Computed values

TiSn3S4TeSe3 (R3m, rhombohedral)
functional: PBE+rVV10L
calculated band gap: 0.0 eV

ZrTiN2 (R-3m, rhombohedral), niobium incorporated on the titanium sublattice, 1 of 7 replaced
functional: PBEsol
lattice constant a: 3.114 Å
lattice constant c: 15.22 Å
mean distance from the doped site to its 6 nearest neighbours: 2.194 Å
change in volume per atom: 0.743 %

Pb3Sn2SeSTe3 (C2, monoclinic)
functional: PBEsol
mean distance from Se to its 6 nearest neighbours: 3.070 Å
mean distance from S to its 6 nearest neighbours: 2.995 Å

In2MoO6 (P4_2/mnm, tetragonal)
functional: PBE
volume: 13 Å³/atom

HfTiO4 (hafnium titanate) (P2_1/m, monoclinic), (010)-oriented surface, 7.7 Å slab
functional: PBEsol
mean distance to the nearest neighbour: 1.853 Å
distance between the film's outermost nuclei: 6.204 Å
shortest distance between two atoms: 1.793 Å

NbTaAl6 (Cmmm, orthorhombic), germanium incorporated on the aluminum sublattice (site 2 of 3), 1 of 24 replaced
functional: PET-OMat-S (machine-learned potential)
substitution energy: 0.6 eV

cubic Hf3N4 (I-43d), neutral Li interstitial, 28-atom cell, N-rich
functional: WC
remark: doubtful: it includes the strain energy of another functional's geometry
formation energy: 3.8 eV

GaS (P-6m2), sheet, 3 layers
functional: PBE+D3(BJ)
mean distance to the nearest neighbour: 2.356 Å
height between the outermost atoms: 20.06 Å
mean spacing of the layers: 7.697 Å

GeSiO3 (R-3, rhombohedral), freestanding sheet, 2 ML
functional: rev-vdW-DF2
mean electron effective mass: 1.03 m_e

In4P3As (Cm, monoclinic)
functional: HSE06@PBE
calculated smallest direct gap: 1.020 eV

Au (Im-3m), Ta substituting for Au, 1 in 32
functional: PBE
density of states within about 0.4 eV of the Fermi level: 0.296 states/eV per atom

PdSe (palladium monoselenide) (P6_3/mmc, hexagonal), (11-20)-oriented surface, 3.8 Å slab
functional: r²SCAN
work function: 4.8 eV

Li2NbBiO6 (R-3, rhombohedral)
functional: PBE
calculated band gap: 1.5 eV

chalcopyrite copper gallium ditelluride (110), 6.4 Å slab
functional: PBEsol
mean distance to the nearest neighbour: 2.533 Å
distance between the film's outermost nuclei: 4.818 Å
shortest distance between two atoms: 2.498 Å

Hf3WO8 (P1)
functional: PBE
density: 10.18 g/cm³
mean distance to the nearest neighbour: 2.070 Å
lattice constant a: 5.111 Å
lattice constant b: 5.164 Å
lattice constant c: 5.330 Å
mean distance from Hf to its 7 nearest neighbours: 2.157 Å

Ga2Al3As3Sb2 (P1, triclinic), neutral aluminum on the antimony site (next to 3 Al and 1 Ga), 30 atoms per supercell, pure elements as reference
functional: PET-OMat-S (machine-learned potential)
formation energy: 1.8 eV

GeSi8C3 (P3m1, trigonal), neutral carbon monovacancy (site 1 of 3), 36 atoms per supercell, pure elements as reference
functional: PBEsol
remark: doubtful
formation energy: -1.6 eV

In2Sn, (001)-oriented film, ~7 Å slab cut parallel to {110} of the tetragonal parent structure, with Cd occupying the outermost In sites
functional: PBEsol
work function: 4.2 eV

SiC3 (11-20) (R3m, rhombohedral), 7.1 Å slab
functional: PBE+rVV10L
work function: 5.1 eV

AlB2-type titanium diboride (P6/mmm, hexagonal)
functional: PBE
lattice constant a: 3.033 Å
lattice constant c: 3.225 Å
density: 4.492 g/cm³
mean distance to the nearest neighbour: 1.961 Å
mean distance from Ti to its 12 nearest neighbours: 2.380 Å
lab value: a = 3.03, c = 3.22 Å (hexagonal), density 4.5 g/cm³ (hexagonal, hP3)

TaWN2 (Pmm2)
functional: r²SCAN
lattice constant a: 2.882 Å
lattice constant b: 2.909 Å
lattice constant c: 5.021 Å

δ-tungsten mononitride (11-20) (P-6m2, hexagonal), 10.0 Å slab
functional: PBE
mean distance to the nearest neighbour: 2.156 Å
distance between the film's outermost nuclei: 8.468 Å
shortest distance between two atoms: 2.109 Å

Pt2NiTe3, (100)-oriented film, about 8 Å thick, orientation given in the ordered crystal's axes, with sulfur in place of the outermost tellurium
functional: PBE
remark: doubtful
density of states within about 0.2 eV of the Fermi level: 0.368 states/eV per atom

In6PAs5 (P3m1, trigonal), antimony incorporated on the arsenic sublattice (site 2 of 5), 1 of 20 replaced
functional: PBEsol
substitution energy: 0.4 eV

GeSiCSn (R3m), As substituting for Sn, 1 in 7
functional: PBE+D3(BJ)
density of states within about 0.4 eV of the Fermi level: 0.131 states/eV per atom

Ca2N (R-3m), (11-20) surface, 3.6 Å film
functional: CHGNet 0.3.0 (machine-learned potential)
surface energy: 0.4 J/m2

SnCd2Se2Te (P3m1), P substituting for Se (next to 3 Cd and 3 Sn), 1 in 8
functional: PBEsol
substitution energy: 1.1 eV

In5Ga2P7 (Cm), neutral P vacancy (site 1 of 4), 28-atom cell, from the pure elements
functional: PBEsol
formation energy: 2.5 eV

infinite-layer CaCuO2
functional: PBEsol
density of states within about 0.4 eV of the Fermi level: 0.173 states/eV per atom

BaAg2SnSe4 (010) (I222, orthorhombic), 11.6 Å slab
functional: HSE06@PBE
calculated smallest direct gap: 1.903 eV

In3Al4GaAs8 (Amm2, orthorhombic)
functional: PBEsol
mean electron effective mass: 0.07 m_e

TaMo (100) (Cmmm, orthorhombic), 11.2 Å slab
functional: optB88-vdW
density of states within about 0.2 eV of the Fermi level: 1.173 states/eV per atom